AuPd5 (010) [C2/m, No. 12], 4.1-Å-thick slab; DFT-PBEsol (remark: doubtful); D(E) averaged from about 0.2 eV below to about 0.2 eV above E_F 2.283 states/eV per atom